First-principles data

Task: estimate the HSE06 hybrid DFT result for the (001) surface of MoCoNi2 (Cmcm) (6.2 Å film).
Answer: computed bandgap energy 0.00 eV

Q: What does DFT (PBEsol) give for tetragonal FeCo4Sb4 (I4/m, no. 87) (remark: doubtful: the cell and its end members may not have kept one structure)?
A: The mixing energy relative to Fe5Sb4 and Co5Sb4 in the I4/m structure is -38.33 meV atom⁻¹.